Simulation summary

Calculations on a C atom (in C10H9Ni; bonded to H and 2 C, and to 3 Mo of the surface) of reacted NiCp2 (split into C10H9Ni (on Mo) and H (on Mo)) on pristine Mo(110) (θ = 0.89 nm⁻²) with r2SCAN+rVV10 (remark: other products may be lower) yield a bond distance R(C–H) of 1.12 angstrom, a minimum bond distance r_min(C–C) of 1.46 angstrom, a length of the longest carbon–carbon bond of 1.51 angstrom, a minimum C–Mo bond distance to the substrate of 2.38 angstrom, a longest adsorbate–surface C–Mo bond of 2.59 angstrom and a vertical distance above the highest heavy atom of the adsorbate-free surface of 1.8 angstrom.
Calculations on a C atom (bonded to H, N and C) of intact adsorbed pyridine on clean diamond(100) in the symmetric-dimer (2×1) structure (θ = 0.99 nm⁻²) with r2SCAN+rVV10 yield a bond distance R(C–H) of 1.09 angstrom, a bond distance R(C–N) of 1.27 angstrom, a C-C bond distance of 1.50 angstrom and a vertical distance above the highest heavy atom of the adsorbate-free surface of 2.6 angstrom.
With r2SCAN+rVV10, we obtain for a C atom (in a molecule with no bond to the surface; bonded to 3 H and Si; C-Si 1.86 Å; one of 3 alike) of intact adsorbed SiMe4 on bare amorphous InGaZnO4 (coverage 0.86 per nm²) (remark: one small patch, and a learned potential made the glass) a bond distance R(C–H) of 1.09 angstrom and a vertical distance above the highest heavy atom of the adsorbate-free surface of 3.6 angstrom.
Calculations on a C atom (in C12H31MoN4, which has no bond to the surface; bonded to 3 H and C; one of 6 alike) of reacted Mo(NtBu)2(NMe2)2 (turned into C12H31MoN4 (with H from the slab, with no bond to the surface)) on Ru(0001), with a full layer of H in fcc hollows (coverage 0.63 per nm²) with r2SCAN+rVV10 (remark: other products may be lower) yield a bond distance R(C–H) of 1.09 angstrom, a C-C bond distance of 1.53 angstrom and a vertical distance above the highest heavy atom of the adsorbate-free surface of 6.2 angstrom.
Calculations on a C atom (in CH3; bonded to 3 H, and to Si of the surface) of reacted AlMeCl2 (split into AlCl2 (on Co) and CH3 (on Si)) on bare CoSi2(111), ending in a Si-Co-Si trilayer (coverage 0.91 per nm²) with r2SCAN+rVV10 (remark: other products may be lower) yield a bond distance R(C–H) of 1.09 angstrom, a distance from adsorbate C to the bonded surface Si atom of 1.89 angstrom and a vertical distance above the highest heavy atom of the adsorbate-free surface of 1.9 angstrom.
Calculations on a C atom (in a molecule with no bond to the surface; bonded to 2 H, O and C; one of 3 alike) of intact adsorbed (3-aminopropyl)triethoxysilane on β-Si3N4(0001) with 6.0 NH2 and 6.0 NH per nm² (coverage 0.67 per nm²) with r2SCAN+rVV10 yield a bond distance R(C–H) of 1.10 angstrom, a bond distance R(C–O) of 1.43 angstrom, a C-C bond distance of 1.51 angstrom and a vertical distance above the highest heavy atom of the adsorbate-free surface of 2.8 angstrom.
With r2SCAN+rVV10, we obtain for a C atom (in CH3; bonded to 3 H, and to Ge of the surface) of reacted AlMe2(OiPr) (split into C4H10AlClO (with Cl from the slab, with no bond to the surface) and CH3 (on Ge)) on Cl-terminated Si0.5Ge0.5(100)-(2×1) (one Cl per dimer atom) (θ = 0.82 nm⁻²) (remark: one random arrangement of the alloy; other products may be lower) a bond distance R(C–H) of 1.09 angstrom, a distance from adsorbate C to the bonded surface Ge atom of 1.96 angstrom and a vertical distance above the highest heavy atom of the adsorbate-free surface of -0.1 angstrom.
Calculations on a C atom (in C10H31N5Ta; bonded to 3 H and N; one of 10 alike) of reacted Ta(NMe2)5 (turned into C10H31N5Ta (with H from the slab, on O)) on hydroxylated anatase TiO2(001), with 4.7 terminal OH per nm² (coverage 0.78 per nm²) with r2SCAN+rVV10 (remark: the real surface's full reconstruction is left out; other products may be lower) yield a bond distance R(C–H) of 1.09 angstrom, a bond distance R(C–N) of 1.48 angstrom and a vertical distance above the highest heavy atom of the adsorbate-free surface of 2.4 angstrom.
Calculations on a C atom (bonded to H and 2 C, and to 2 Ru of the surface) of intact adsorbed CoCp2 on clean RuAl(110) slab (θ = 1.00 nm⁻²) with r2SCAN+rVV10 (remark: partly dissociated, with a bond stretched by over 18%; may be in another magnetic state; at best metastable, as a reacted form is lower) yield a bond distance R(C–H) of 1.22 angstrom, a C-C bond distance of 1.47 angstrom, a minimum C–Ru bond distance to the substrate of 2.13 angstrom, a longest adsorbate–surface C–Ru bond of 2.53 angstrom and a vertical distance above the highest heavy atom of the adsorbate-free surface of 1.9 angstrom.
With r2SCAN+rVV10, we obtain for a C atom (bonded to 3 H and O) of intact adsorbed MeOH on clean Cu2O(111) slab (θ = 0.81 nm⁻²) (remark: another termination may be more stable; the surface is metastable, as it has a lower form; includes a rearrangement of the slab) a bond distance R(C–H) of 1.09 angstrom, a bond distance R(C–O) of 1.45 angstrom and a vertical distance above the highest heavy atom of the adsorbate-free surface of 2.1 angstrom.
With r2SCAN+rVV10, we obtain for a C atom (bonded to H, O and 2 C) of intact adsorbed AlMe2(OiPr) on bare monoclinic-phase HfO2 (-111) substrate (θ = 0.76 nm⁻²) a bond distance R(C–H) of 1.11 angstrom, a bond distance R(C–O) of 1.45 angstrom, a C-C bond distance of 1.52 angstrom and a vertical distance above the highest heavy atom of the adsorbate-free surface of 1.6 angstrom.
With r2SCAN+rVV10, we obtain for a C atom (bonded to H and 2 C, and to 2 W of the surface; C-C 1.44 to 1.46 Å, C-surface W 2.54 to 2.62 Å) of intact adsorbed benzotriazole on pristine W(110) (θ = 0.88 nm⁻²) a bond distance R(C–H) of 1.08 angstrom and a vertical distance above the highest heavy atom of the adsorbate-free surface of 2.3 angstrom.
With r2SCAN+rVV10, we obtain for a surface C atom (bonded to 3 H, and to Cl of the adsorbate; 0.4 Å above the adsorbate-free surface's top heavy atom) beside reacted BCl3 (split into BCl2 (on O) and CH3Cl (with CH3 from the slab, with no bond to the surface)) on α-cristobalite SiO2(101) slab carrying 4.9 OCH3 per nm² of surface (θ = 0.61 nm⁻²) (remark: other products may be lower) a bond distance R(C–H) of 1.09 angstrom and a d(C–Cl_ads) of 1.79 angstrom.
Calculations on a C atom (bonded to H and 2 C; one of 2 alike) of intact adsorbed thiophene on bare Ge(100), with buckled dimers (p(2×2)) (coverage 0.78 per nm²) with r2SCAN+rVV10 yield a bond distance R(C–H) of 1.08 angstrom, a minimum bond distance r_min(C–C) of 1.34 angstrom, a length of the longest carbon–carbon bond of 1.49 angstrom and a vertical distance above the highest heavy atom of the adsorbate-free surface of 2.0 angstrom.
Calculations on a C atom (in C2H5N; bonded to 3 H and N) of the adsorbed product of the step NMe2* → MeN=CH2* + H* (earlier: NMe2 is adsorbed alone) on pristine Cu(111) (θ = 1.14 nm⁻²) with r2SCAN+rVV10 (remark: the product may have lower forms) yield a bond distance R(C–H) of 1.09 angstrom, a bond distance R(C–N) of 1.46 angstrom and a vertical distance above the highest heavy atom of the adsorbate-free surface of 2.9 angstrom.